Computed values

Crystal	Symmetry	Case	Theory	Surface energy σ [J/m2]
PdCu2	I4/mmm	(001) surface, 17.8 Å film	DFT-PBEsol	1.97